Calculated properties

At the r2SCAN meta-GGA level, monoclinic VPdAu3 [Cm, No. 8] shows a net moment of 0.00 μB per atom.
At the r2SCAN meta-GGA level, orthorhombic Cu5Si3 [Cmcm, No. 63] shows a net moment of 0.00 μB per atom.
According to r²SCAN+rVV10, monoclinic ScI3 [P21/c, No. 14] has a net moment of 0.00 μB per atom.
At the r²SCAN+rVV10 level, orthorhombic ZrWS5 [Cmcm, No. 63] shows a net moment of 0.00 μB per atom.
At the r2SCAN meta-GGA level, monoclinic Cu3NbO4 [C2/c, No. 15] shows a net moment of 0.00 μB per atom.
At the r2SCAN meta-GGA level, monoclinic TiMo2S4 [C2/m, No. 12] shows a net moment of 0.00 μB per atom.
According to r2SCAN meta-GGA, cubic Ti3Mn8Sn5 [Pm-3m, No. 221] has a net moment of 1.46 μB per atom.
At the r²SCAN+rVV10 level, orthorhombic SiP2N4S [Pmmn, No. 59] shows a net moment of 0.00 μB per atom.
At the r2SCAN meta-GGA level, triclinic BiNbSbSe6 [P-1, No. 2] shows a net moment of 0.00 μB per atom.
At the r²SCAN+U level, tetragonal Ni2O(SeO4) [I41/amd, No. 141] shows a net moment of 0.00 μB per atom.
According to r²SCAN+U, KCuNiF6 [Pnma] has a net moment of 0.00 μB per atom.
According to r2SCAN meta-GGA, Li4InO2 [Immm] has a net moment of 0.00 μB per atom.
At the HSE06 hybrid DFT level, tetragonal BeP2N4 [I-42d, No. 122] shows a net moment of 0.00 μB per atom.
At the r2SCAN meta-GGA level, tetragonal Sr2Y2CP2 [I4/mmm, No. 139] shows a net moment of 0.00 μB per atom.
At the r²SCAN+rVV10 level, orthorhombic Ba2CuZrN3 [Pmma, No. 51] shows a net moment of 0.00 μB per atom.
According to r2SCAN meta-GGA, orthorhombic YTiN [Cmm2, No. 35] has a net moment of 0.04 μB per atom.
At the r2SCAN meta-GGA level, GaTiN2 [Amm2] shows a net moment of 0.00 μB per atom.
At the r2SCAN meta-GGA level, cubic La2Mo2O7 [Fd-3m, No. 227] shows a net moment of 0.36 μB per atom.
At the r2SCAN meta-GGA level, orthorhombic Ca3Fe4Sn12Sb [Ama2, No. 40] (remark: the magnetic order is undecided) shows a net moment of 0.11 μB per atom.
At the r2SCAN meta-GGA level, TiVAs2 [P-3m1] shows a net moment of 0.00 μB per atom.
According to r²SCAN+U, tetragonal TiGe2O6 [P42/mnm, No. 136] has a net moment of 0.00 μB per atom.
According to r²SCAN+U+rVV10, triclinic V2MoO7 [P-1, No. 2] (remark: the magnetic order is undecided) has a net moment of 0.20 μB per atom.
At the r²SCAN+U level, monoclinic Cu2O(O2) [P2/c, No. 13] shows a net moment of 0.00 μB per atom.
According to r2SCAN meta-GGA, Cu2NiIn [Fm-3m] has a net moment of 0.00 μB per atom.